Computed values

When In segregant at the Σ11 (113)[1-10] STGB in fcc Cu (most stable site, solute coverage of 1 atom per 0.85 nm²) is calculated with r²SCAN, the solute-to-nearest-Cu distance for the In solute is 2.61 Å, the q<sub>Bader</sub> of the In solute is 0.42 e and the Voronoi volume V<sub>V</sub> of solute In is 13.4 Å³.